Calculated properties

Task: estimate the HSE06 on r2SCAN geometries result for an O atom (bonded to 1 In and 2 Zn; 3.76 Å from the defect) at an O vacancy (charge +2; the missing O was bonded to 2 Ga and 1 Zn; nearest metals Ga at 2.5 Å, Ga at 2.9 Å, Zn at 3.0 Å, Ga at 3.6 Å and In at 3.8 Å) in amorphous InGaZnO4 of low density (4.75 g/cm³) (remark: such values missed their lab check; a learned potential made the glass).
Answer: ¹⁷O C_Q 5.05 MHz